RuSF (P3m1); LDA (VWN); D(E) averaged from about 0.2 eV below to about 0.2 eV above EF 1.135 states/eV per atom; mean Fermi velocity ⟨vF⟩ 1.331 10⁵ m/s; largest local magnetic moment (spin contribution) 0.000 Bohr magnetons
Sb2Te5 (C2/m); MACE-MPA-0+D3(BJ) (machine-learned potential) (remark: doubtful: it relaxed to a cell whose proportions differ from the given one's by over 8%); E_form 0.03 eV atom⁻¹
GePtO4 (I41md); SevenNet-l3i5 (machine-learned potential); atomic volume 10.7 Å³/atom
TiIr2In (P4/mmm); vdW-DF2; E_form -0.38 eV atom⁻¹